Simulation summary

| compound | symmetry | case | theory | remark | result |
|---|---|---|---|---|---|
| monoclinic HfO2(-111) hydroxylated to 2.3 bridged and 2.3 terminal OH groups/nm² | - | surface Hf atom (bonded to 7 O; 1.5 Å below the adsorbate-free surface's top heavy atom) beside intact adsorbed Ti(OMe)4, adsorbate coverage of 0.76 per nm² | PBEsol ΔSCF on r2SCAN+rVV10 geometries | its lab check passed, but had no case like this; its calibration, in a metal, may not carry over; a bond of the surface opens; less sure for a transition metal in a compound | E_B(Hf 4f7/2) (adsorbate-free surface E_vac = 0, calibrated to one experimental line) 20.84 eV |
| Ru-site Li in amorphous Ru80P20 | - | sample mean, one value per site | RPBE on r2SCAN geometries | not checked against measurements; a learned potential made the glass | formation energy of the substitutional atom, bulk Li and Ru references -0.10 eV |
| reaction NiCp(NO)* → Ni(NO)* + (Cp)* on Si-terminated NiSi2(111) precovered with 15.6 Ni per nm² | - | 1.15 nm² of surface per periodic cell | RPBE//rev-vdW-DF2 | the surface itself rearranges; the clean surface was searched harder than the layer; it binds differently on the clean surface | transition-state energy relative to that on the clean surface, both referenced to the gas phase -0.19 eV |
| diamond-cubic germanium | - | Pt on a lattice site, lowest-energy configuration for each charge state | HSE06 | - | V_rel (q = +1, E_F = VBM) -0.8 Å³; relaxation volume in charge state +1 with the Fermi level at the conduction band minimum 7.3 Å³; (dE_f/dε_∥)_min over orientations, (001) biaxial strain, tension positive, q = +1, E_F = E_VBM -31 meV/%; (dE_f/dε_∥)_max over orientations, (001) biaxial strain, tension positive, q = +1, E_F = E_VBM 52 meV/%; strain derivative of the defect formation energy for uniaxial stress along [110] (tensile strain positive), charge state +1, E_F at the VBM, minimum over defect orientations -50 meV/%; max. dE_f/dε over orientations (uniaxial stress ∥ [110], tensile ε > 0, q = +1, E_F = E_VBM) 25 meV/% |
| a free-standing (101) film of 6 cation layers cut from tetragonal (P42/nmc) Hf0.5Zr0.5O2 | - | indexed on a 3.6 × 3.6 × 5.2 Å cell, Hf and Zr in alternate planes, bare, doped with 2 Nd for Hf and 1 O vacancy per 45 Å² cell, dopants in the middle layers | r2SCAN+rVV10 | not checked against measurements; includes the doped film's leaving its phase | E_sol(Nd), hexagonal Nd2O3 consumed, monoclinic HfO2 released -0.470 eV per Nd; absolute change in vacuum-level offset upon doping 0.42 eV |
| amorphous HfO2 on monolayer WSe2 | - | W atom (bonded to 5 Se at 2.50 to 2.52 Å; 2.6 Å from the defect's centre; 3.1 Å into the monolayer WSe2 from the other interface) at a Se vacancy (charge -1; spin moment 1 μB; 1.6 Å into the monolayer WSe2 from the interface) in a stack | PBEsol ΔSCF on HSE06+D3(BJ) geometries | atoms' shifts narrowly missed their lab check; one small model of the interface | initial-state part of the W 4f shift (relative to the mean line inside the monolayer WSe2 without the defect) -0.65 eV; final-state (screening) part of the W 4f shift (relative to the mean line inside the monolayer WSe2 without the defect) -0.03 eV |
| O vacancy in the vicinity of the a-SiO2/a-Al2O3 interface | - | 0.5 Å from interface 1 on the amorphous SiO2 side | HISS | one site in one model; a metastable level in HSE06; the same calculation in HSE06 missed its lab check | +1/0 CTL referenced to the VBM of amorphous Al2O3 2.13 eV |
| charge-compensated Lu-doped tetragonal HfO2 (P42/nmc) with Lu on 6.25% of cation sites and vacancies on 1.56% of O sites | - | in-plane lattice fixed to the polar phase's (111) plane at -2% biaxial strain, most stable orientation of this phase, one Hf30Lu2O63 special quasirandom structure | GGA-PBEsol | the same calculation in r2SCAN+rVV10 missed its lab check; the tetragonal cell is distorted, and is tetragonal only on average | ε_r^S (static, mean) 30.7; clamped out-of-plane static dielectric constant, with the fourfold axis tilted about 55° from the normal 28.6; lowest eigenvalue of the clamped static dielectric tensor 19.2; intermediate principal component of the static permittivity tensor (clamped) 33.0; highest principal static relative permittivity at constant strain 40.1 |
| (0001) surface of β-Si3N4 bearing 6.0 NH2 and 6.0 NH per square nanometer | - | band of the antisymmetric Mo-Cl stretch of Cl bonded to Mo (one mode per cell) at the reacting site after the step N-MoCl4* + NH3 → N-MoCl3(NH2)* + HCl (earlier: MoCl5 binds at N-H and loses Cl as HCl; one surface proton had also moved), cell covering 1.5 square nanometres | GGA-PBEsol | such values missed their lab check in r2SCAN+rVV10; the product may have lower forms; less sure, as it couples to atoms that were held | harmonic frequency ω 323 cm^-1 |
| bare zinc-blende ZnS(110) | - | surface Zn atom (bonded to 2 S, and to 2 Cl of the adsorbate; 0.3 Å below the adsorbate-free surface's top heavy atom) beside reacted SiCl4 (split into Cl3Si (on S and Zn) and Cl (on Zn)), adsorbate coverage of 0.82 per nm² | PBEsol ΔSCF on r2SCAN+rVV10 geometries | its lab check passed, but had no case like this; its calibration, in a metal, may not carry over; other products may be lower | E_B(Zn 2p3/2) (adsorbate-free surface E_vac = 0, calibrated to one experimental line) 1027.64 eV |
| m-zirconia | - | Sc–Sc defect pair (Sc_Zr–Sc_Zr), lowest-energy configuration for each charge state | r²SCAN | the pair may not be bound; not checked against measurements | V_rel (q = -2, E_F = VBM) 1.3 Å³; relaxation volume in charge state -2 with the Fermi level at the conduction band minimum 1.1 Å³; gradient of formation energy against tensile biaxial strain, (001) plane, charge -2, p-type limit (E_F at VBM) -53 meV/%; strain derivative of the defect formation energy under uniaxial tension along [100], charge state -2, Fermi level at the VBM -79 meV/% |
| HfO2/SiO2/Si(001) | - | O vacancy (charge 0; 0.5 Å into the amorphous SiO2 from the SiO2/HfO2 interface nearest the channel's upper face; nearest its centre are Si at 1.5 Å, O at 2.0 Å and Hf at 2.0 Å) in a stack | PBEsol on HSE06 geometries | atoms' shifts narrowly missed their lab check; one small model of the interface | defect-induced initial-state O 1s binding-energy shift for one atom 2.8 Å from the defect center (lower-valued of 2 site types at that distance) -0.51 eV; change in O 1s binding energy on introducing the defect (initial-state model, single atom, higher in value of 2 kinds of site 2.8 Å from the defect centre) -0.03 eV; initial-state Hf 4f BE with the defect minus that without it, for one atom 2.8 Å from the defect center 0.45 eV; defect-induced initial-state O 1s binding-energy shift for one atom 2.9 Å from the defect center (lower-valued of 2 site types at that distance) -0.41 eV; change in O 1s binding energy on introducing the defect (initial-state model, single atom, higher in value of 2 kinds of site 2.9 Å from the defect centre) 0.14 eV; initial-state Si 2p BE with the defect minus that without it, for one atom 2.9 Å from the defect center 0.20 eV |
| amorphous ternary oxide containing indium and gallium in a mole ratio of 1 to 5 | - | O atom (neighbours Ga at 1.84 Å (which has 5 O), Ga at 1.96 Å (5 O), Ga at 1.98 Å (5 O), Ga at 2.21 Å (5 O)), quenched sample no. 8, free of defects | HSE06 ΔSCF on r2SCAN geometries | not checked against measurements; a learned potential made the glass | O 1s BE shift vs. mean O BE of the defect-free film -0.05 eV |
| second transition state in the aqueous cleavage of the Si-H bond of Si(SiH3)2(OH)-H (a cluster model of silicon) by water (helped by H3PO4) | - | 3 further explicit waters, etchant at 1 mol/L, associative path; at this point: H transfer | B3LYP-D4/C-PCM | - | distance between the central Si and the leaving H 1.566 angstrom; magnitude of the imaginary vibrational frequency 532 cm^-1 |
| splitting of surface-bound Si3H8 into adsorbed SiH3SiHSiH3 and one hydrogen adatom on the silicon-terminated (10-12) face of NbSi2 precovered with 9.1 chlorine atoms per square nanometer | - | 1.53 nm² of surface per periodic cell | r2SCAN+rVV10//rev-vdW-DF2 | the same calculation in rev-vdW-DF2 missed its lab check on clean surfaces' barriers; the surface itself rearranges; the layer rearranges into a lower form than its reference; the layer rearranges into a higher form than its reference, and a lower one may exist; the layer has a lower arrangement that the search missed; the barrier may be too high, as the path starts above the reactants' lowest state; the search may have missed a lower arrangement of the layer; may include a further rebuilding of the surface | reverse activation barrier from the separately adsorbed products 1.95 eV |
| Hf2Si2O5N2 (amorphous) | - | reaction Hf-O + H2 → Hf-H + H-O of one molecule with one Hf-O bond, for cleavage of one 2.21 Å bond selected for a low transition-state energy, where the attacked Hf has 6 O neighbors and the departing O has 3 Hf neighbors, with angles of 99° and 137° to the bond at that O | PBE0-D3(BJ) on r2SCAN+rVV10 geometries | not checked against measurements; a learned potential made the glass; the search is unsure in glasses with a metal | reactant complex energy with respect to the isolated molecule and the empty glass -0.25 eV |
| the gas-phase dissociative ionization e⁻ + ZnMePh → ZnMe⁺ + Ph + 2 e⁻ | - | - | CCSD(T)//ωB97X-D3(BJ) | not checked against measurements | thermochemical threshold at 0 K 11.00 eV |
| Cr at the Cu(111)/TiN(111) coincidence interface with N-terminated TiN | - | interfacial solute density of one atom per 0.66 nm², 4:3 surface cells in coincidence at 30°, TiN side strained by -2.4% and -2.4% | RPBE | the same calculation in r2SCAN missed its lab check; an idealized interface, with no sites tried inside the TiN; the two sides sheared, so it depends on the coverage | change in Griffith work of interfacial separation per solute atom (Rice-Wang, negative if embrittling), solute on the TiN fracture surface -0.41 eV |
| zinc-blende gallium arsenide | F-43m | Co substitutional on Ga, charge -1, spin 3/2, about Td symmetry, nucleus: Ga with 4 As at 2.43 to 2.46 Å, 3.98 Å from the atom with the most spin, mean of 12 alike | PBEsol on HSE06 geometries | - | spin density integrated over the atom's Voronoi cell 0.015 electrons |
| the reaction Ni(tmeda)Cl2* → Ni(CH3N(CH3)CH2CHN(CH3)CH3)Cl2* + H* on Ni(111) | - | tmeda: tetramethylethylenediamine | RPBE//rev-vdW-DF2 | this method puts whole depositions too far uphill; may be bound too weakly, as this method favours another spin | reaction energy relative to isolated adsorbed species, without coadsorbate interactions -0.02 eV |
| an extra F atom in amorphous W2C | - | in one cell, at the highest saddle of the easiest endless path, with nearby atoms W 2.13, W 2.18, W 2.24, C 2.26, C 2.40, W 2.48, W 2.65, W 2.72 Å away | r²SCAN | a learned potential made the glass | imaginary vibrational frequency of F in the fixed host, lowest of three modes 144 cm^-1; intermediate of the three vibrational eigenfrequencies of the F atom in a static host 299 cm^-1; frequency of the highest of three localized F vibrations with the host held fixed 450 cm^-1 |
| Al(111) (clean surface) | - | ordered monolayer of the alcohol C8H18O (R-OH → RO* + ½ H2, R = octyl), 4.15 molecules/nm², 2 per cell | optB88-vdW on rev-vdW-DF2 geometries | not checked against measurements; a thicker slab binds a little more weakly | ΔE_rxn per molecule (vs uncoated surface + gas, negative if favourable) -2.07 eV |
| bare (110)-oriented W | - | band of the bend of CH bonded to two C and W (mixed with the bend of CH bonded to two C and three W; C-C stretch of CH bonded to two C and W; the higher in wavenumber of 2 such; one mode per cell) at the reacting site after the step RuCp2 → Ru(C5H5)* + C5H5*, cell covering 1.1 square nanometres | rev-vdW-DF2 | not checked against measurements; the product may have lower forms | absolute IR intensity A per cell (E-field perpendicular to the surface) 0.2 km/mol |
| amorphous CaMgSi2O6 | - | one Ar atom, at one cell's bottleneck, in a ring of 2 Mg, 4 Si and 6 O atoms, centred 1.27 Å from the nearest atom of the undisturbed glass, closest contact Ar to O 2.69 Å | r2SCAN+rVV10 | not checked against measurements; a learned potential made the glass; bonds of the glass change; the top is approximate, as no saddle converged | gas permeation barrier, taken as the maximum insertion energy along the easiest path through the glass with respect to the free gas 2.20 eV; activation energy for diffusion, from the most stable site to the top of the easiest path through the glass 1.91 eV; zero-point energy correction to the permeation barrier 0.03 eV |